First-principles data

Be2 Ge1 O4 (P2_1/c, no. 14) by r2SCAN → compression modulus 119 GPa
Pb4Te3S (R-3m) by r²SCAN+rVV10 → compression modulus 48 GPa
Mg1 Se4 Ta2 (Pnnm, no. 58) by r2SCAN → compression modulus 82 GPa
sulvanite-type Cu3TaSe4 by r²SCAN+rVV10 → compression modulus 41 GPa